First-principles data

compound  symmetry  case  method  volume [Å³/atom]
ScGaAlN3  Imm2  -2% biaxial strain in the (001) plane  DFT (PBEsol)  9